Computed values

The (110) facet of tetragonal Ba2Cd (#139) (d_slab = 8.9 Å) was studied in LDA, where its electron work function equals 2.74 eV.

Within r²SCAN, a thin film exposing the (101) face of YAuBi2 (~8 Å slab cut parallel to {112} of the tetragonal parent structure, with Sn occupying the outermost Bi sites) (remark: doubtful: this method may have relaxed the cell to another structure than the given one) is found to have an electron work function of 4.39 eV.

The (001) facet of tetragonal CrAl2 (#141) (d_slab = 11.5 Å) was studied in HSE06, where its electron work function equals 4.51 eV.

The (100) surface of PdAg3 (Pmmn) (9.3 Å film) was studied in TASK, where its electron work function equals 4.08 eV.

The (0001) surface of IrRh3Cu3 (P63/m) (10.8 Å film) was studied in GGA-PBEsol, where its electron work function equals 5.26 eV.

The (010) facet of orthorhombic MgNi2As (#63) (d_slab = 4.8 Å) was studied in GGA-PBEsol, where its electron work function equals 3.98 eV.

The (101) surface of Zr3Mn2Zn (P4/mmm) (12.1 Å film) was studied in GAM (remark: doubtful), where its electron work function equals 3.38 eV.

Within r2SCAN+rVV10, the (11-20) facet of trigonal PtNi3Cu2Al4 (#156) (d_slab = 8.0 Å) is found to have an electron work function of 4.75 eV.

A (100) film of ZrIrSi (about 13 Å thick) was studied in r²SCAN, where its electron work function equals 4.84 eV.

Within LDA, the (100) facet of tetragonal La2Ni2Ga (#127) (d_slab = 3.6 Å) is found to have an electron work function of 2.58 eV.

Within LDA, the (0001) surface of Sc2Ni6Si (P-3m1) (21.2 Å film) is found to have an electron work function of 4.85 eV.

Within r²SCAN, a thin film exposing the (001) face of AuBi (around 12 angstroms thick, outermost gold swapped out for copper) is found to have an electron work function of 4.23 eV.